SiBr₃CH₃ on (110)-oriented tetragonal MoSi₂ with a mixed Mo/Si terminating layer; detailed balance with unit sticking on optB88-vdW//rev-vdW-DF2 (remark: the same calculation in rev-vdW-DF2 missed its lab check on binding energies); log10 of the desorption rate constant in s⁻¹ at 200 °C -7.0; log10 of the desorption rate constant in s⁻¹ at 300 °C -2.8; log10 of the desorption rate constant in s⁻¹ at 400 °C 0.1
NH₃ on Ru(10-11); detailed balance with unit sticking on RPBE//rev-vdW-DF2 (remark: the same calculation in rev-vdW-DF2 missed its lab check on binding energies); log10 of the desorption rate constant in s⁻¹ at 200 °C 8.3; log10 of the desorption rate constant in s⁻¹ at 300 °C 9.4; log10 of the desorption rate constant in s⁻¹ at 400 °C 10.2
CH2CCHCCH adsorbed on Mo(110); detailed balance with unit sticking on rev-vdW-DF2 (remark: this method missed its lab check on binding energies); log10 of the desorption rate constant in s⁻¹ at 200 °C -44.0; log10 of the desorption rate constant in s⁻¹ at 300 °C -32.8; log10 of the desorption rate constant in s⁻¹ at 400 °C -25.0
SiBr₂I₂* on Si-terminated TiSi₂(021) (C49 phase, cell with a < c < b); detailed balance with unit sticking on r²SCAN+rVV10//rev-vdW-DF2 (remark: the same calculation in rev-vdW-DF2 missed its lab check on binding energies; some starts fell apart, so it may be short-lived); log10 of the desorption rate constant in s⁻¹ at 200 °C 12.3; log10 of the desorption rate constant in s⁻¹ at 300 °C 13.1; log10 of the desorption rate constant in s⁻¹ at 400 °C 13.7